Calculated properties

- CoSb2O3Br2 (P-1, triclinic), two-dimensional crystal, 1 monolayer: r2SCAN+rVV10 (remark: not the ground state) mean distance to the nearest neighbour 2.159 Å, height between the outermost atoms 5.932 Å, lattice constant a 5.177 Å, lattice constant b 8.117 Å